Computed values

At the DFT-HSE06 level, Fe on Ga's site next to In on Ga's site in wurtzite GaN (space group P63mc) (charge +1, spin 2, about Cs symmetry, nucleus: Ga with 4 N at 1.93 to 1.96 Å, 3.24 Å from the atom with the most spin, mean of 2 alike) (remark: the isotropic part lacks core polarization) shows an A_iso(⁶⁹Ga) of 12.6 MHz and a dipolar hyperfine coupling T(⁶⁹Ga) (A∥ = A_iso + 2T) of 1.79 MHz. At the r2SCAN on HSE06 geometries level, W on In's site next to Zn on Ga's site in InGaZnO4 (space group P2/m) (Ga and Zn ordered in rows, charge 0, spin 1, on the In site with 6 O at a mean 2.19 Å, about Cs symmetry, nucleus: Ga with 5 O at 1.86 to 2.16 Å, 3.6 Å from the atom with the most spin) (remark: sensitive to the k-mesh; rough, as it's sensitive to the k-mesh; the isotropic part lacks core polarization; in a test radical the isotropic part was over 25% off the all-electron value) shows an A_iso(⁶⁹Ga) of 11.0 MHz and a dipolar hyperfine coupling T(⁶⁹Ga) (A∥ = A_iso + 2T) of 0.60 MHz. According to r2SCAN on HSE06 geometries, antisite As on the Ga sublattice paired with antisite Ga on the As sublattice (AsGa–GaAs) in zinc-blende GaAs (space group F-43m) (charge -1, spin 1/2, about C3v symmetry, nucleus: Ga with 1 Ga at 2.39 Å and 3 As at 2.47 to 2.50 Å, 4.63 Å from the atom with the most spin, mean of 3 alike) (remark: this charge is never the stable one; rough, as it's sensitive to the k-mesh; the isotropic part lacks core polarization; in a test radical the isotropic part was over 25% off the all-electron value) has an A_iso(⁶⁹Ga) of -8.08 MHz and a dipolar hyperfine coupling T(⁶⁹Ga) (A∥ = A_iso + 2T) of 0.54 MHz. At the PBEsol on HSE06 geometries level, a Nb atom occupying a Ga lattice site (NbGa) in β-Ga2O3 (charge +1, spin 1/2, on the Ga site with 6 O at a mean 2.00 Å, about Cs symmetry, nucleus: Ga with 4 O at 1.82 to 1.90 Å, 3.38 Å from the atom with the most spin) (remark: the isotropic part lacks core polarization) shows an A_iso(⁶⁹Ga) of 22.8 MHz and a dipolar hyperfine coupling T(⁶⁹Ga) (A∥ = A_iso + 2T) of 0.54 MHz. At the r2SCAN on HSE06 geometries level, antisite Ga on the P sublattice (GaP) in cubic GaP (charge +1, spin 3/2, about Td symmetry, nucleus: Ga with 4 Ga at 2.54 to 2.56 Å, part of the defect and with the most spin) (remark: the ground state is unsure; the isotropic part lacks core polarization; in a test radical the isotropic part was over 25% off the all-electron value) shows an A_iso(⁶⁹Ga) of -170 MHz and a dipolar hyperfine coupling T(⁶⁹Ga) (A∥ = A_iso + 2T) of 0.00 MHz. At the DD-PBE0 on HSE06 geometries level, a Ga atom occupying a Si lattice site paired with a S atom occupying an O lattice site (GaSi–SO) in alpha-quartz SiO2 (charge +2, spin 1/2, about C1 symmetry, nucleus: Ga with 4 O at 1.74 to 2.01 Å, part of the defect, 3.6 Å from the atom with the most spin) (remark: the isotropic part lacks core polarization) shows an A_iso(⁶⁹Ga) of -4.28 MHz and a dipolar hyperfine coupling T(⁶⁹Ga) (A∥ = A_iso + 2T) of 0.51 MHz. At the PBEsol on HSE06 geometries level, a Ga atom occupying an Al lattice site paired with a Mg atom occupying an Al lattice site (GaAl–MgAl) in sapphire (Al2O3) (charge +2, spin 3/2, about C1 symmetry, nucleus: Ga with 6 O at 1.87 to 2.08 Å, part of the defect, 4.92 Å from the atom with the most spin) (remark: the isotropic part lacks core polarization) shows an A_iso(⁶⁹Ga) of -4.24 MHz and a dipolar hyperfine coupling T(⁶⁹Ga) (A∥ = A_iso + 2T) of 0.51 MHz. According to DFT-HSE06, a Ga atom occupying a Hf lattice site paired with a Ta atom occupying a Hf lattice site (GaHf–TaHf) in HfZrO4 (hafnium zirconium oxide) (space group Pc) (polar orthorhombic phase, Hf and Zr in alternate (001) planes, charge +1, spin 1/2, about C1 symmetry, nucleus: Ga with 6 O at 1.97 to 2.05 Å, part of the defect, 2.02 Å from the atom with the most spin) (remark: a lower, rearranged state exists; the isotropic part lacks core polarization) has an A_iso(⁶⁹Ga) of -82.8 MHz and a dipolar hyperfine coupling T(⁶⁹Ga) (A∥ = A_iso + 2T) of 0.87 MHz.